Computed values

| Crystal | System | Theory | Remark | Result |
|---|---|---|---|---|
| amorphous indium gallium oxide with an atomic In:Ga ratio of 2:1 | In atom (bonded to 6 O; 3.65 Å from the defect) at an O vacancy holding one H (charge +1; as H on metal; the missing O was bonded to 2 In and 2 Ga; nearest metals Ga at 1.8 Å, Ga at 2.6 Å, In at 2.7 Å, Ga at 3.5 Å and Ga at 3.5 Å) | HSE06 on r2SCAN geometries | such values missed their lab check, which had only other elements; a learned potential made the glass; includes a lasting rearrangement of the glass | ¹¹⁵In NQCC (C_Q) -170 MHz |
| amorphous In-Zn oxide (In:Zn = 5:1) | In atom (neighbours O at 2.05, 2.05, 2.06 and 2.18 Å; nearest metal In at 3.16 Å; 2.43 Å from the defect) at an O vacancy (charge +2; the missing O was bonded to 4 In; nearest metals In at 2.4 Å, In at 2.4 Å, In at 2.5 Å, In at 2.6 Å and Zn at 3.7 Å) | HSE06 on r2SCAN geometries | such values missed their lab check, which had only other elements; a learned potential made the glass | ¹¹⁵In NQCC (C_Q) 320 MHz; quadrupolar asymmetry parameter η_Q 0.17 |
| amorphous indium zinc oxide with an atomic In:Zn ratio of 2:1 | In atom (bonded to 5 O; 3.51 Å from the defect) at interstitial H (charge +1; as a hydroxyl; nearest metals In at 2.7 Å, In at 2.8 Å, Zn at 2.8 Å, In at 2.9 Å and In at 3.1 Å) | LAK on r2SCAN geometries | such values missed their lab check, which had only other elements; a learned potential made the glass | ¹¹⁵In NQCC (C_Q) -119 MHz |